hybrid DFT (HSE06) gives Sn on In's site next to interstitial O in bixbyite In2O3 [Ia-3] (charge 0, spin 1/2, on the In site with 6 O at a mean 2.19 Å, about C1 symmetry, nucleus: In with 6 O at 2.12 to 2.28 Å, 2.53 Å from the atom with the most spin) (remark: this charge is never the stable one; the isotropic part lacks core polarization) an isotropic ¹¹⁵In hyperfine coupling a of -105 MHz and an axial ¹¹⁵In hyperfine coupling b (A∥ = a + 2b) of 3.36 MHz.